Simulation summary

According to HISS, MnRu4Pb3 (I4/mmm) ((001) in-plane biaxial strain of +1.6%, no out-of-plane cell relaxation) has a computed band gap of 0.00 eV.

According to r2SCAN, KTl2TaSe4 (I-42m) (on the lattice of RbTl2TaSe4) has a computed band gap of 2.61 eV.

At the r2SCAN level, NiPd5Si3 (I-4m2) (-1.5% [100] uniaxial strain) shows a computed band gap of 0.00 eV.

According to DD-r2SCANH, anti-Ruddlesden–Popper Ca4As2O (I4/mmm) has a computed band gap of 2.20 eV.

At the HSE12 level, CaGdPTe (R3m) shows a computed band gap of 1.05 eV.

At the HISS level, ZrPd6Ga (Amm2) shows a computed band gap of 0.00 eV.

At the HSE06+D3 level, C2H6Cl2SO (P2_1) shows a computed band gap of 3.87 eV.

According to HSEsol, MoSi2-type Cr2Al (at p = 6 GPa) has a computed band gap of 0.00 eV.